Computed values

Task: estimate the PBEsol on HSE06 geometries result for the Ga–Ta complex (Ga_Sn–Ta_Sn) in rutile tin dioxide (charge +1, spin 1/2, about Cs symmetry, nucleus: Sn with 6 O at 2.03 to 2.21 Å, 2.21 Å from the atom with the most spin) (remark: the isotropic part lacks core polarization).
Answer: isotropic component of the tin-119 hyperfine tensor 135 MHz and A_dip(¹¹⁹Sn) (A∥ = A_iso + 2A_dip) 3.81 MHz